DFT results

triclinic Hg11TcTe4S8 (P1)
functional: r2SCAN+rVV10
density: 7.55 g/cm^3
energy relative to competing phases: 155 meV per atom
cohesive energy Ec: 2.17 eV atom⁻¹
DOS(EF): 0.02 per eV per atom

monoclinic K2WO4 (C2/m)
functional: r²SCAN
bulk modulus: 33 GPa